{"compound": "AlSiO3", "space_group": "#162", "system": "+1.5% biaxial strain in the (0001) plane, other dimensions held", "method": "GW (G0W0 from r2SCAN)", "computed band gap Eg [eV]": 7.94}
{"compound": "Sr3Bi2Se4Te2", "space_group": "#166", "system": "on the lattice of Sr3Bi2S4Te2", "method": "rev-vdW-DF2", "computed band gap Eg [eV]": 0.76}
{"compound": "Zr4Co3NiSi4", "space_group": "I-42m", "system": "+1.5% biaxial strain in the (001) plane", "method": "PBEsol", "out-of-plane strain ε⊥ for the (001) orientation [%]": -1.150}
{"compound": "Sc5InN6", "space_group": "P2/m", "method": "TPSS", "computed band gap Eg [eV]": 0.57}
{"compound": "PtPdSi2", "space_group": "#11", "system": "+3.6% biaxial strain in the (010) plane, other dimensions held", "method": "r2SCAN", "average distance from each atom to its closest neighbor [Å]": 2.462, "shortest Pd nearest-neighbour distance [Å]": 2.465, "distance from Pd to its farthest first-shell neighbor [Å]": 3.014}
{"compound": "Ru3Mo4", "space_group": "#139", "method": "MACE-MPA-0 (machine-learned potential)", "remark": "doubtful: it relaxed to a cell whose proportions differ from the given one's by over 8%", "lowest q = 0 optical phonon frequency ν_opt (minus sign if imaginary) [cm⁻¹]": 63.84}
{"compound": "NiGe4", "space_group": "#152", "method": "MS0", "density of states N(E) averaged over approximately EF ± 0.4 eV [states/eV per atom]": 0.375}
{"compound": "ordered MgSn0.5Ge0.5P2", "space_group": "#82", "method": "WC", "remark": "doubtful", "electron band mass [m_e]": 0.21}
{"compound": "Mg4HgSe5", "space_group": "R-3m", "system": "on the lattice of Mg4HgS5", "method": "r2SCAN", "average distance from each atom to its closest neighbor [Å]": 2.622, "Se-site bond length averaged over the 6 nearest neighbours [Å]": 2.637}
{"compound": "AgNi2SbTe4", "space_group": "#121", "method": "r2SCAN", "incompressibility [GPa]": 55}
{"compound": "ordered AlAs0.8Sb0.2", "space_group": "#82", "system": "+1.5% uniaxial strain along [001]", "method": "r2SCAN", "direction-averaged hole mass mh (harmonic mean) [m_e]": 0.265, "strain energy [meV/atom]": 1.308, "uniaxial tensile stress (negative in compression) [GPa]": 1.182}
{"compound": "AgIn2BiSe2", "space_group": "I-4m2", "method": "PET-MAD-S 1.6 (machine-learned potential)", "C44 [GPa]": 14.42, "Poisson's ratio from the Hill-averaged bulk and shear moduli": 0.365, "longitudinal sound velocity vl (polycrystalline) [km/s]": 3.092, "polycrystalline shear wave velocity [km/s]": 1.426, "Debye temperature ΘD from the average sound velocity [K]": 151.9}
{"compound": "ScAgS2O8", "space_group": "#12", "method": "TASK", "remark": "doubtful", "electron band mass [m_e]": 2.58}
{"compound": "CsK2MnSe4", "space_group": "#121", "system": "spins 120° spiral", "method": "HSE06", "highest spin magnetic moment among all atomic sites [μ_B]": 2.872}
{"compound": "LaFeSe3", "space_group": "#62", "method": "PBEsol", "mean atomic volume [A^3/atom]": 21.4}
{"compound": "C6H4ClN3", "space_group": "#2", "method": "HSE06+D3(BJ)", "computed band gap Eg [eV]": 3.65}